Simulation summary

HSE06 gives near-interfacial H_i defect in an a-HfO2/a-In3GaZn2O8 stack (6.3 Å into the amorphous In3GaZn2O8 from interface 1, bonded to 1 O at charge +1, bonded to 2 In at charge -1, Fermi level at the VBM of amorphous In3GaZn2O8, against H2 molecules) (remark: one site in one model; its depth differs with its charge; not checked against measurements) a formation energy for a defect charge of -1 of 3.55 eV.

RPBE//rev-vdW-DF2 gives ring-closed C(C(CH3)2)CHCHC(CH3)(O)CHCH adsorbed on ruthenium (10-11) (remark: the same calculation in rev-vdW-DF2 missed its lab check) a ΔEf (vs. CH4(g), H2O(g), H2(g)) of 10.68 eV.

HISS predicts that an N vacancy near the interface of Si3N4 on Si(001) (2.3 Å into the amorphous Si3N4 from interface 2, at a site bonded to 3 Si, Fermi level at the VBM of Si, against N2 molecules) (remark: one site in one model; probably a metastable form; not checked against measurements) has a formation energy for a defect charge of 0 of 4.39 eV.

HSE06 predicts that a Ge vacancy near the interface of SiO2 on Si0.75Ge0.25(001) strained to Si (6.3 Å into the Si0.75Ge0.25 from interface 1, at a site bonded to 1 Ge + 3 Si, Fermi level at the VBM of Si0.75Ge0.25, against Ge) (remark: one site in one model; a nearby site is lower; a lower state of another sort isn't counted; not checked against measurements) has a formation energy for a defect charge of +1 of 3.97 eV.

rev-vdW-DF2 predicts that c-C(CH2CH3)(O)CHCHCHCH/Rh(111) (remark: this method missed its lab check) has a ΔEf (vs. CH4(g), H2O(g), H2(g)) of 5.82 eV.

RPBE//rev-vdW-DF2 gives cyclo[CH(Si)CHCHCHCH] adsorbed on Mo/Si-terminated tetragonal MoSi2(110) (remark: the same calculation in rev-vdW-DF2 missed its lab check) a ΔEf (vs. SiH4(g), CH4(g), H2(g)) of 6.42 eV.

optB88-vdW//rev-vdW-DF2 predicts that Mo(cyclo[CCHCHCHCHCH])(C6H6) adsorbed on Mo/N-terminated β-Mo2N(001) (remark: the same calculation in rev-vdW-DF2 missed its lab check) has a formation energy relative to Mo(s), CH4(g) and H2(g) of 10.02 eV.

RPBE//rev-vdW-DF2 gives cyclo-CH(SiI)CHCHCHCH_ads at the Ni/Si-terminated NiSi(111) surface (remark: the same calculation in rev-vdW-DF2 missed its lab check) a formation energy ΔEf with respect to gaseous HI, SiH4, CH4 and H2 of 5.44 eV.

r2SCAN predicts that a molecule of N2 occupying an interstice in an amorphous oxide of Ga and Zn in the atomic ratio 1:2 (at a site beside a void where it rests at charge 0 as an N2 molecule, with N bonded to Zn at 2.50 Å, and N bonded to no metal, Fermi level at the conduction band minimum, against N2 gas) (remark: a learned potential made the glass; not checked against measurements; without dispersion; one site in one model) has an energy of formation for charge state 0 of 0.09 eV.

r2SCAN gives interstitial oxygen in amorphous indium gallium zinc oxide (In:Ga:Zn = 2:1:3) (at a site where it rests at charge 0 as a peroxide ion, with O bonded to Zn at 2.14 Å, In at 2.27 Å, In at 2.34 Å, and O bonded to Zn at 2.06 Å, Zn at 2.07 Å, Ga at 2.23 Å, Fermi level at the conduction band minimum, against ½O2) (remark: a learned potential made the glass; not checked against measurements, and a related check on crystals missed; one site in one model; includes a lasting rearrangement of the glass) an energy of formation for charge state -2 of -0.11 eV.

RPBE//rev-vdW-DF2 gives BC adsorbed on the (111) facet of CoSi2 with Si as the terminating layer (remark: the same calculation in rev-vdW-DF2 missed its lab check) a ΔEf (vs. BH3(g), CH4(g), H2(g)) of 1.99 eV.

HSE06 (relaxed in HSE06) predicts that interstitial oxygen in amorphous indium gallium oxide (In:Ga = 1:1) (at a site where it rests at charge 0 as a peroxide ion, with O bonded to Ga at 1.90 Å, In at 2.43 Å, and O bonded to In at 2.12 Å, In at 2.14 Å, Fermi level at the conduction band minimum, against ½O2) (remark: a learned potential made the glass; not checked against measurements, and a related check on crystals missed; one site in one model) has an energy of formation for charge state 0 of 1.06 eV, an energy of formation for charge state -1 of 0.66 eV and an energy of formation for charge state -2 of -0.45 eV.